Meep, on r2SCAN+rVV10 with the gap of HSE06 run on Sc₂GeTe₄ (space group C2/m, No. 12) finished: flat-lens zone efficiency at λ = 633 nm = 9.0 %
r2SCAN meta-GGA run on RbGe₃As₃ (space group Pnma, No. 62) finished: formation energy = -0.3 eV/atom